Simulation summary

| Formula | Space group | Case | Method | Remark | E_vac − E_CBM [eV] |
|---|---|---|---|---|---|
| Ge₃Si₂C(11-20) surface | P3m1 | slab thickness = 9.3 Å | HSE06 | - | 4.49 |
| copper tin chloride (Cu₂SnCl₆) | - | Pd dopant on a Cu site (PdCu) in a sheet, site fraction 1/8 | HSE06 | doubtful | 4.49 |
| Ga₃InPAs₃(010) surface | P1 | slab thickness = 6.0 Å | LDA | - | 4.97 |
| titanium tin oxide (Ti₂SnO₆) | P-31m | (10-10) slab, slab thickness = 13.0 Å | LDA | - | 5.30 |
| molybdenum ditelluride (MoTe₂) | - | 2D sheet | MS0 | - | 3.74 |
| Sn₂Pb₃SeTe₄(110) surface | I4/mmm | slab thickness = 9.5 Å | r2SCAN | - | 3.73 |
| silver tetrabromomercurate (Ag₂HgBr₄) | I-42m | (101) slab, slab thickness = 10.7 Å | LDA | - | 5.23 |
| KCNS | - | film, in (010) orientation,, thickness ~13 Å, O replacing the outermost S atoms | optB88-vdW | - | 1.68 |
| SrRhF6 | R-3m | (11-20) surface, 10.8 Å film | r2SCAN+D3(BJ) | doubtful: the smearing may have much effect on the result | 7.69 |
| LiSeAsS | Cm | (010) surface, 7.9 Å film | HSE06 | - | 4.42 |
| Mg2Cd2ZnS5 | Imm2 | (100) surface, 6.0 Å film | r2SCAN | - | 3.60 |
| GaTeSiAs | P3m1 | 2D sheet, thickness of 4 layers | r2SCAN+D4 | doubtful | 5.22 |
| sodium hafnium iodide (Na₂HfI₆) | R-3 | 2D sheet, layer count 1 | mBEEF | - | 4.25 |
| tin platinum selenide (SnPt₂Se₆) | - | Pb dopant on a Sn site (PbSn) in a sheet, site fraction 1/4 | r2SCAN | - | 4.64 |
| Rb2AgCl7 | C2/m | (010) surface, 13.7 Å film | HSE06 | - | 5.99 |
| MgCdHgS3 | Imm2 | (010) surface, 8.2 Å film | MS-PBEl | - | 4.00 |